Computed values

Compound	Space group	Case	Functional	Remark	Result
monoclinic HfO2	P21/c	nearest-neighbor S_O–Mg_Hf pair, charge -2, on the O site with 3 Hf at 2.04 to 2.14 Å	r2SCAN	such values missed their lab check	mean initial-state O 1s binding energy shift of 2 atoms at 2.3 Å from the defect centre, relative to the pristine crystal -0.94 eV; initial-state O 1s core-level shift ΔE_B with respect to the perfect crystal for the atom at 2.4 Å from the defect centre -1.00 eV; initial-state O 1s core-level shift ΔE_B with respect to the perfect crystal for the atom at 2.6 Å from the defect centre -1.06 eV; initial-state O 1s core-level shift ΔE_B with respect to the perfect crystal for the atom at 2.7 Å from the defect centre -0.78 eV; initial-state O 1s core-level shift ΔE_B with respect to the perfect crystal for the atom at 3.1 Å from the defect centre -0.60 eV; initial-state O 1s core-level shift ΔE_B with respect to the perfect crystal for the atom at 3.4 Å from the defect centre -0.33 eV
β-Ga2O3	C2/m	In on Ga's site next to interstitial Li, charge +1, on the Ga site with 6 O at 1.94 to 2.07 Å	r2SCAN	such values missed their lab check	initial-state O 1s core-level shift ΔE_B with respect to the perfect crystal for the atom at 3.2 Å from the defect centre 0.16 eV; initial-state O 1s core-level shift ΔE_B with respect to the perfect crystal for the atom at 3.3 Å from the defect centre 0.22 eV; initial-state O 1s core-level shift ΔE_B with respect to the perfect crystal for the atom at 3.4 Å from the defect centre 0.51 eV; initial-state O 1s core-level shift ΔE_B with respect to the perfect crystal for the atom at 3.8 Å from the defect centre 0.53 eV; initial-state O 1s core-level shift ΔE_B with respect to the perfect crystal for the atom at 4.0 Å from the defect centre 0.25 eV; initial-state O 1s core-level shift ΔE_B with respect to the perfect crystal for the atom at 4.5 Å from the defect centre 0.36 eV
m-ZrO2	-	nearest-neighbor Y_Zr–C_O pair, charge +3, on the O site with 3 Zr at 2.05 to 2.16 Å	r2SCAN	such values missed their lab check	initial-state O 1s core-level shift ΔE_B with respect to the perfect crystal for the atom at 3.3 Å from the defect centre 0.56 eV; initial-state O 1s BE shift vs. pristine bulk (one atom at 3.4 Å from the defect center, lower-valued of 2 distinct environments there) 0.44 eV; initial-state chemical shift of the oxygen 1s binding energy, referenced to the perfect lattice, for the atom with the higher value of 2 distinct kinds lying 3.4 Å from the centre of the defect 0.68 eV; initial-state O 1s core-level shift ΔE_B with respect to the perfect crystal for the atom at 3.5 Å from the defect centre 0.60 eV; initial-state O 1s core-level shift ΔE_B with respect to the perfect crystal for the atom at 3.7 Å from the defect centre 0.36 eV; initial-state O 1s core-level shift ΔE_B with respect to the perfect crystal for the atom at 4.2 Å from the defect centre 0.68 eV
alpha-Al2O3	-	nearest-neighbor Si_Al–Mg_Al pair, charge 0	r2SCAN	such values missed their lab check	mean initial-state O 1s binding energy shift of 3 atoms at 1.5 Å from the defect centre, relative to the pristine crystal 0.14 eV; mean O 1s BE shift vs. defect-free bulk in the initial-state approximation (3 atoms 2.7 Å from the defect centre, lower-valued of 2 groups at this distance) -0.61 eV; mean O 1s BE shift vs. defect-free bulk in the initial-state approximation (3 atoms 2.7 Å from the defect centre, higher-valued of 2 groups at this distance) 0.49 eV; mean initial-state O 1s binding energy shift of 2 atoms at 4.6 Å from the defect centre, relative to the pristine crystal -0.18 eV
rutile GeO2	-	Ir_Ge, charge -1	r2SCAN	such values missed their lab check	mean O 1s BE shift vs. defect-free bulk in the initial-state approximation (4 atoms 2.0 Å from the defect centre, lower-valued of 2 groups at this distance) -0.63 eV; mean O 1s BE shift vs. defect-free bulk in the initial-state approximation (2 atoms 2.0 Å from the defect centre, higher-valued of 2 groups at this distance) -0.39 eV; mean initial-state Ge 2p binding energy shift of 2 atoms at 2.9 Å from the defect centre, relative to the pristine crystal -0.57 eV; mean initial-state O 1s binding energy shift of 4 atoms at 3.3 Å from the defect centre, relative to the pristine crystal -0.26 eV; mean initial-state Ge 2p binding energy shift of 3 atoms at 3.4 Å from the defect centre, relative to the pristine crystal -0.36 eV
ordered Hf0.5Zr0.5O2	Pc	nearest-neighbor La_Hf–Al_Zr pair, polar orthorhombic phase, Hf and Zr in alternate (001) planes, charge -2	r2SCAN	such values missed their lab check	initial-state O 1s core-level shift ΔE_B with respect to the perfect crystal for the atom at 1.1 Å from the defect centre -0.81 eV; initial-state O 1s core-level shift ΔE_B with respect to the perfect crystal for the atom at 1.7 Å from the defect centre -0.21 eV; initial-state O 1s core-level shift ΔE_B with respect to the perfect crystal for the atom at 2.6 Å from the defect centre -0.54 eV; initial-state O 1s core-level shift ΔE_B with respect to the perfect crystal for the atom at 2.7 Å from the defect centre -0.42 eV; initial-state O 1s core-level shift ΔE_B with respect to the perfect crystal for the atom at 3.0 Å from the defect centre -0.71 eV; initial-state ΔBE(O 1s) w.r.t. perfect crystal (one atom at r = 3.1 Å from defect center, 3rd highest value of 3 site types at this r) -0.78 eV
c-In2O3	-	nearest-neighbor Si_In–Ga_In pair, charge +1, on the In site with 6 O at 2.13 to 2.23 Å	r2SCAN	such values missed their lab check	initial-state O 1s core-level shift ΔE_B with respect to the perfect crystal for the atom at 5.3 Å from the defect centre 0.54 eV
HfSiO4	I41/amd	Al on Si's site next to interstitial H, charge 0	r2SCAN	such values missed their lab check	initial-state O 1s core-level shift ΔE_B with respect to the perfect crystal for the atom at 0.9 Å from the defect centre 1.28 eV; initial-state O 1s core-level shift ΔE_B with respect to the perfect crystal for the atom at 1.9 Å from the defect centre -0.74 eV; initial-state O 1s core-level shift ΔE_B with respect to the perfect crystal for the atom at 2.1 Å from the defect centre -0.57 eV; initial-state O 1s BE shift vs. pristine bulk (one atom at 2.6 Å from the defect center, lower-valued of 2 distinct environments there) -0.71 eV; initial-state chemical shift of the oxygen 1s binding energy, referenced to the perfect lattice, for the atom with the higher value of 2 distinct kinds lying 2.6 Å from the centre of the defect 0.23 eV; initial-state O 1s core-level shift ΔE_B with respect to the perfect crystal for the atom at 2.7 Å from the defect centre 0.09 eV